Computed values

When interstitial H near the interface of orthorhombic HfO2(100) on amorphous Al2O3 (3.5 Å into the amorphous Al2O3 from interface 1, bonded to 1 O at charge +1, bonded to 2 Al at charge -1) is calculated with TASK (remark: one site in one model; a metastable level in HSE06; the same calculation in HSE06 missed its lab check), the trap energy above the o-HfO$_2$ valence band maximum, 0/-1 transition is 1.69 eV.